{"formula": "Ti2GeSi3", "sg": "P2/c", "case": "+1% biaxial strain in the (001) plane", "xc": "PBE", "density of states within about 0.4 eV of the Fermi level [states/eV per atom]": 0.369}
{"formula": "PbSi4C5", "sg": "R3m", "case": "(0001) biaxial strain, ε = +1.2%", "xc": "PBE", "volume [Å³ per atom]": 12.2}